First-principles data

Calculations on Fe2 I8 Pd1 (space group C2/m, No. 12) with r2SCAN+U+rVV10 yield a sizes of spin moments (with spin-orbit coupling, Fe) of 3.76 μB.